DFT results

## Nb4MoMn (P4/mmm), (116) surface, no spin
DFT-r2SCAN results
surface energy σ: 2.83 J m⁻²

## hexagonal As2BaIn2 (P6_3/mmc, no. 194)
r²SCAN+rVV10 results
mass density: 5.75 g cm⁻³
signed distance to the hull of all other phases (positive above): 7 meV atom⁻¹
cohesive energy (E_coh): 3.53 eV/atom
D(EF): 0.00 per eV per atom

## α-bismuth tetratitanate
r²SCANh results
calculated VBM–CBM gap: 3.39 eV
observed: optical gap 3.24 eV (monoclinic, powder, UV-Vis diffuse reflectance)

## L21 Au2HfIn
DFT-r2SCAN results
rigidity modulus: 27 GPa
Young's modulus of elasticity: 77 GPa

## Ag3SnTe3 (R-3)
r²SCAN+rVV10 results
V/N: 26.9 Å3/atom

## triclinic BiCdSb (P1, no. 1)
r²SCAN+rVV10 results
enthalpy of formation: 0.06 eV/atom

## orthorhombic strontium orthoplumbate (Sr2PbO4) (Cmce, no. 64)
HSE06, of the electrons alone, at long wavelengths results
optical anisotropy Δn: 0.051
optical index n: 1.991

## tetragonal BeMgP4Si2 (I-4, no. 82)
DFT-r2SCAN results
bulk modulus B: 88 GPa